## Sn3In2S7 (space group P21/m, #11)
r²SCANh results
magnetic moment: 0.0 μB/atom

## chalcopyrite MgGeAs2
HSE results
calculated minimum direct band gap: 1.51 eV

## 4H-SiC
r²SCAN results
modulus of rigidity: 204 GPa
tensile modulus: 472 GPa
measured: Young's modulus = 480 GPa (4H, single crystal, 298 K, p-type layer, doubly-clamped beams, resonant beam frequency); SiC (α, P63mc): shear modulus = 179 GPa

## V3BaO8 (space group P21/m, #11), (010) surface plane
r²SCAN results
surface energy γ: 0.6 J m⁻²